Calculated properties

orthorhombic SbSc5Se4 (#71)
functional: r²SCAN+rVV10
remark: 99% if the elements aren't told apart
share of the equilibrium shape on its main form of face: 68 %

tetragonal FeO32Sr16V7 (#123)
functional: r²SCAN+U
energy of formation: -2.96 eV per atom

orthorhombic Cu3Li2Pd3 (#47)
functional: r²SCAN
volume: 12.7 Å³ per atom

orthorhombic B4Mn2Mo(001) (#71)
functional: r²SCAN
remark: on (001), next to Mn
energy of H2's fragments side by side in r2SCAN: 0.19 eV

trigonal Ca7Mg4O12Pd (#156)
functional: PBE0
net moment: 0.00 μB per atom

monoclinic CFO2Rb (#11)
functional: r²SCAN
energy of formation: -1.95 eV per atom

monoclinic HfMgNa2O4 (#10)
functional: G0W0 with spin-orbit coupling
calculated band gap: 6.86 eV

monoclinic CaMgO6SrTe(110) (#7)
functional: r²SCAN
surface energy: 1.37 J/m²

GaBr (Cmcm), (010) surface
functional: band alignment in G0W0 (on r²SCAN's bands)
ionisation energy by G0W0: 6.04 eV
electron affinity by G0W0 at the most stable face: 3.49 eV

Rb4BiAl(IO3)10 (C2)
functional: r²SCANh
calculated least direct gap: 4.47 eV
calculated band gap with spin-orbit coupling: 4.18 eV
density: 4.82 g/cm³
energy above competing phases: 26 meV/atom

tetragonal Al5RhSc (#123)
functional: r²SCAN
energy of formation: -0.67 eV per atom

tetragonal Ga2S2Te(101) (#109)
functional: r²SCAN
remark: may be polar
surface energy: 0.53 J/m²

triclinic Cu8Ga7InO16(001) (#1)
functional: r²SCAN
remark: may be polar
surface energy: 0.83 J/m²

monoclinic SSe5Y4 (#12)
functional: r²SCAN+rVV10
net moment: 0.00 μB per atom

orthorhombic AsCa3N, neutral missing Ca atom
functional: r²SCAN
change of the net moment by a vacancy: 0.00 μB

orthorhombic CuF5Rb2 (#62)
functional: r²SCAN
bulk modulus: 39 GPa